Calculated properties

[ωB97X-D3(BJ)] transition state (TS) of the gas-phase silylation Al(N(CH3)2)3 + Si2H6 → Al(N(CH3)2)2(SiH3) + SiH3N(CH3)2, on the singlet surface: breaking Al–N bond length = 1.91 Å, breaking-bond Al-N MBO = 0.68, Si–Si distance of the bond being broken = 2.56 Å, Mayer BO (Si-Si, breaking) = 0.62, Al···Si separation in the nascent bond = 2.63 Å, MBO of the forming Al–Si bond = 0.45
[DFT (LDA)] Ruddlesden-Popper-type Sr4Hf3O10, (001) epilayer, biaxial strain +2%, SG P21/c, ideal R-P axes, a ≤ b (remark: the same calculation in PBEsol on the r2SCAN+rVV10 structure missed its lab check; the Ruddlesden-Popper cell can't hold tilts that may lower it): high-frequency dielectric constant along a = 4.29, high-frequency relative permittivity ε∞ in the b direction = 4.29, high-frequency dielectric constant along c = 4.25